a 5-atom Mn cluster on bare β-Si3N4(0001), lowest form found, unreacted with the surface by r2SCAN+rVV10 (remark: this method missed its lab check; the surface is metastable, as it has a lower form) => binding energy per atom against isolated adatoms (positive if bound) -0.58 eV, binding energy per atom against free atoms (positive if bound) 3.91 eV, energy to split into adsorbed clusters of 3 and 2 atoms -0.21 eV
Sn5 cluster on H-terminated Si(111) (one H per top Si atom), lowest-energy geometry found, no chemical reaction with the support by PBEsol (remark: the same calculation in r2SCAN+rVV10 missed its lab check; the intact adatom is only metastable; rests on an intact structure that is metastable against reacting with the surface) => binding energy per atom against isolated adatoms (positive if bound) 1.66 eV, energy to detach one atom as an isolated adatom 2.41 eV